{"compound": "amorphous HfSiO4", "system": "reaction Si-O + HCl → Si-Cl + H-O of one molecule with one Si-O bond, at one 1.61 Å bond picked for a low transition state, with the attacked Si bonded to 4 O, and the leaving O to 1 Si and 1 Hf at an angle of 109° to the bond", "method": "rev-vdW-DF2 on r²SCAN+rVV10 geometries", "remark": "the same calculation in r2SCAN+rVV10 missed its lab check on reaction energies; a learned potential made the glass; other bonds change too; the search is unsure in glasses with a metal; the molecule splits at another bond first; the attacked bond doesn't fully break", "reaction energy (from the free gas and the empty glass, negative if favourable) [eV]": 0.15}
{"compound": "H-covered Ge(111) with one adatom bound to each topmost Ge", "system": "etch step (*Ge)GeF3 + HCl(g) → *GeH + GeClF3(g) (HCl breaking the last Ge-Ge back bond; once the site has reacted with 2 HF), 1.25 nm² cell", "method": "rev-vdW-DF2//r²SCAN+rVV10", "remark": "not checked against measurements; may include the relief of strain in an etched pit", "reaction energy (from the separated reactants to the separated products) [eV]": 0.16, "reaction energy (from the separated reactants to the adsorbed products, before desorption) [eV]": -0.15, "desorption energy of the gaseous product [eV]": 0.31}